First-principles data

We ran HSE06 hybrid DFT on Hf-site Al adjacent to H at an interstitial site in HfO2 in #29 (charge -1, spin 1/2, about C1 symmetry, nucleus: H with 1 O at 0.98 Å and 1 Hf at 2.38 Å, part of the defect, 2.74 Å from the atom with the most spin) (remark: this charge is never the stable one; the electron may be partly the host's own) and found that its isotropic ¹H HFCC a_iso is 20.1 MHz, its ¹H anisotropic hyperfine constant b (A∥ = a + 2b) is 1.61 MHz, its N↑ − N↓ in the atom's Voronoi cell is 0.010 electrons and its PAW-sphere s spin population of the atom is 0.005 electrons.
We ran DD-PBE0 on HSE06 geometries on Al-site Mg adjacent to H at an interstitial site in theta-Al2O3 (charge +1, spin 1/2, on the Al site with 6 O at a mean 1.93 Å, about C1 symmetry, nucleus: H with 1 O at 0.98 Å, part of the defect, 3.67 Å from the atom with the most spin) (remark: HSE06, which gave the structure, may spread the hole too far) and found that its isotropic ¹H HFCC a_iso is -0.02 MHz, its ¹H anisotropic hyperfine constant b (A∥ = a + 2b) is 1.35 MHz and its N↑ − N↓ in the atom's Voronoi cell is 0.000 electrons.